DFT results

rocksalt yttrium nitride (temperature: 300) was studied in HSE06, where its c-axis lattice thermal conductivity at 300 K from the Boltzmann transport equation with HSE06 equals 21.26 W/mK.

beta-HfB2O5 (temperature: 300) was studied in HSE06, where its c-axis lattice thermal conductivity at 300 K from the Boltzmann transport equation with HSE06 equals 13.57 W/mK.

Within HSE06, dysprosium oxysulfide (Dy2O2S) (P-3m1, No. 164) (temperature: 300) is found to have a c-axis lattice thermal conductivity at 300 K from the Boltzmann transport equation with HSE06 of 10.78 W/mK.

B2 Be1 C1 N4 (Pmn2_1, No. 31) (temperature: 300) was studied in HSE06, where its c-axis lattice thermal conductivity at 300 K from the Boltzmann transport equation with HSE06 equals 529.28 W/mK.

Within HSE06, Al4 As4 Ge1 Si1 (R3m, No. 160) (temperature: 300) is found to have a c-axis lattice thermal conductivity at 300 K from the Boltzmann transport equation with HSE06 of 59.08 W/mK.

NiO2 (Fd-3m) (temperature: 300) was studied in HSE06, where its c-axis lattice thermal conductivity at 300 K from the Boltzmann transport equation with HSE06 equals 100.43 W/mK and its κL enhancement of the isotopically pure crystal over natural abundance at 300 K in HSE06 equals 10.5 %.

Within HSE06, Cu1 O2 Tm1 (R-3m, No. 166) (temperature: 300) is found to have a c-axis lattice thermal conductivity at 300 K from the Boltzmann transport equation with HSE06 of 35.89 W/mK.

Be3TeSe2 (Cc) (temperature: 300) was studied in HSE06, where its c-axis lattice thermal conductivity at 300 K from the Boltzmann transport equation with HSE06 equals 45.19 W/mK.

Ge7 O16 Ti1 (Cmmm, No. 65) (temperature: 300) was studied in HSE06, where its c-axis lattice thermal conductivity at 300 K from the Boltzmann transport equation with HSE06 equals 43.75 W/mK.

Within HSE06, magnesium telluride (MgTe) (F-43m, No. 216) (temperature: 300) is found to have a c-axis lattice thermal conductivity at 300 K from the Boltzmann transport equation with HSE06 of 17.80 W/mK.

Within HSE06, calcium pyrovanadate (Ca2V2O7) (C2/m, No. 12) (temperature: 300) is found to have a c-axis lattice thermal conductivity at 300 K from the Boltzmann transport equation with HSE06 of 3.89 W/mK.

baddeleyite-type scandium oxyfluoride (temperature: 300) was studied in HSE06, where its c-axis lattice thermal conductivity at 300 K from the Boltzmann transport equation with HSE06 equals 8.52 W/mK.

Within HSE06, As4 Cu1 Ga1 Si2 (I-4, No. 82) (temperature: 300) is found to have a c-axis lattice thermal conductivity at 300 K from the Boltzmann transport equation with HSE06 of 24.09 W/mK.

AlN (F-43m) (temperature: 300) was studied in HSE06, where its c-axis lattice thermal conductivity at 300 K from the Boltzmann transport equation with HSE06 equals 313.60 W/mK. As measured, AlN (2H, P63mc) has a thermal conductivity of 2.85 W/(cm K), or 285 W/(m K).

Within HSE06, Al1 Co1 Mg1 O4 (P4_122, No. 91) (temperature: 300) is found to have a c-axis lattice thermal conductivity at 300 K from the Boltzmann transport equation with HSE06 of 46.61 W/mK.

Within HSE06, Al1 Li1 O8 Sn3 (P6_3mc, No. 186) (temperature: 300) is found to have a c-axis lattice thermal conductivity at 300 K from the Boltzmann transport equation with HSE06 of 11.42 W/mK and a κL enhancement of the isotopically pure crystal over natural abundance at 300 K in HSE06 of 2.4 %.

Within HSE06, Ga2 Ge1 N4 Zn1 (Pmn2_1, No. 31) (temperature: 300) is found to have a c-axis lattice thermal conductivity at 300 K from the Boltzmann transport equation with HSE06 of 95.09 W/mK.

Al2 C1 S1 (P-3m1, No. 164) (temperature: 300) was studied in HSE06+D3, where its c-axis lattice thermal conductivity at 300 K from the Boltzmann transport equation with HSE06 equals 5.80 W/mK.

Within HSE06, Ga2Al2GeO8 (C2/m) (temperature: 300) is found to have a c-axis lattice thermal conductivity at 300 K from the Boltzmann transport equation with HSE06 of 17.17 W/mK and a κL enhancement of the isotopically pure crystal over natural abundance at 300 K in HSE06 of 1.9 %.

Within HSE06, Cs1 Hf2 Ni3 Sc1 Te6 (P31m, No. 157) (temperature: 300) is found to have a c-axis lattice thermal conductivity at 300 K from the Boltzmann transport equation with HSE06 of 0.17 W/mK.

Within HSE06, MgAl10O16 (R3m) (temperature: 300, grain: 20) is found to have a c-axis lattice thermal conductivity at 300 K from the Boltzmann transport equation with HSE06 of 24.74 W/mK.

Within HSE06, Ba1 Cd2 Sb2 (Pnma, No. 62) (temperature: 300) is found to have a c-axis lattice thermal conductivity at 300 K from the Boltzmann transport equation with HSE06 of 0.46 W/mK.

Within HSE06, Al1 Os2 Ta1 (Fm-3m, No. 225) (temperature: 300) is found to have a c-axis lattice thermal conductivity at 300 K from the Boltzmann transport equation with HSE06 of 48.36 W/mK.

Within HSE06, Al1 Be2 Cu1 Te4 (I-4, No. 82) (temperature: 300) is found to have a c-axis lattice thermal conductivity at 300 K from the Boltzmann transport equation with HSE06 of 16.81 W/mK.

Within HSE06, Li1 O2 Ta1 (R3m, No. 160) (temperature: 300, grain: 20) is found to have a c-axis lattice thermal conductivity at 300 K from the Boltzmann transport equation with HSE06 of 5.87 W/mK.

Mo1 N4 W1 (P-6m2, No. 187) (temperature: 300, grain: 20) was studied in HSE06, where its c-axis lattice thermal conductivity at 300 K from the Boltzmann transport equation with HSE06 equals 110.65 W/mK.

aluminum antimonate (AlSbO4) (Cmmm, No. 65) (temperature: 300) was studied in HSE06, where its c-axis lattice thermal conductivity at 300 K from the Boltzmann transport equation with HSE06 equals 58.04 W/mK.

Within HSE06, 4H-silicon carbide (temperature: 300) is found to have a c-axis lattice thermal conductivity at 300 K from the Boltzmann transport equation with HSE06 of 366.75 W/mK. In the lab, SiC (P63mc) shows a thermal conductivity of 324 W/(m K) (4H, single crystal, along c, 300 K, semi-insulating).

Al4 In1 N5 (Cmc2_1, No. 36) (temperature: 300, grain: 20) was studied in HSE06, where its c-axis lattice thermal conductivity at 300 K from the Boltzmann transport equation with HSE06 equals 74.85 W/mK.

Within HSE06, Al1 H1 Se1 (P4_2/mmc, No. 131) (temperature: 300, grain: 20) is found to have a c-axis lattice thermal conductivity at 300 K from the Boltzmann transport equation with HSE06 of 12.90 W/mK.

Within HSE06, tungsten trioxide (WO3) (P6, No. 168) (temperature: 300) is found to have a c-axis lattice thermal conductivity at 300 K from the Boltzmann transport equation with HSE06 of 10.27 W/mK.

Within HSE06, Ga1 Ge1 N3 Zn1 (P2_1, No. 4) (temperature: 300) is found to have a c-axis lattice thermal conductivity at 300 K from the Boltzmann transport equation with HSE06 of 76.72 W/mK.